Computed values

When the (110) surface of Co2Ni [I4/mmm] (6.9 Å film) is calculated with r²SCAN, the magnetization M is 1.49 Bohr magnetons per atom.
We ran LDA+U on VNbTaO$_6$ [Cm] and found that its magnetization M is 0.33 Bohr magnetons per atom.